{"formula": "In2Sr2O5", "sg": "Ima2", "case": "on the lattice of Ba2In2O5", "xc": "optB88-vdW", "remark": "doubtful", "mh* (harmonic average over directions) [m_e]": 0.777}
{"formula": "Ga2NSb", "sg": "P3m1", "xc": "PBE+D3", "average volume per atom [Å3/atom]": 19}